Computed values

+2 charged peroxide defect (self-trapped holes) in amorphous indium gallium zinc oxide (In:Ga:Zn = 2:1:1), on atoms no more than a few Å from an O site at the VB top that originally had 1.90 Å Zn–O, 1.97 Å Ga–O and 2.05 Å In–O bonds / DFT (r2SCAN) (remark: a learned potential made the glass; not checked against measurements, and a related check on crystals missed; a single hole may be bound too weakly; one site in one model; the holes would rather be in the valence band) / effective correlation energy U: 0.03 eV
unsupported 5-cation-layer Hf0.5Zr0.5O2 (-111) slab cleaved from the monoclinic P21/c phase, Hf planes alternating with Zr planes, H2O coverage: 6 per 44 Å² cell on each face / r²SCAN+rVV10 (remark: not checked against measurements; some molecules are loosely bound and turn easily; sensitive to the arrangement of H; the k-mesh can miss a band edge) / ionisation energy (face with the higher vacuum level): 5.59 eV / ionisation energy (face with the lower vacuum level): 5.55 eV / electron affinity (face with the higher vacuum level): 1.26 eV / electron affinity (face with the lower vacuum level): 1.22 eV / theoretical band gap (counting any surface states): 4.3 eV
the reaction Ru(C2H5)* + O* → Ru(CH3CH)* + OH* on Ru(0001) / optB88-vdW//rev-vdW-DF2 (remark: this method puts whole depositions too far uphill) / reaction energy (each species adsorbed separately): 0.57 eV
RuAl (space group Pm-3m), isolated 0.21 nm thick (110) slab, thickness 1 ML, temperature 300 K, current direction [001] / PBEsol on rescaled r²SCAN geometries (remark: not checked against measurements) / ballistic conductance per width (Fermi level shifted by -0.2 eV): 5.03 G₀/nm / ballistic conductance per width (Fermi level shifted by -0.1 eV): 4.29 G₀/nm / ballistic conductance per width (Fermi level shifted by +0.1 eV): 3.73 G₀/nm / ballistic conductance per width (Fermi level shifted by +0.2 eV): 3.57 G₀/nm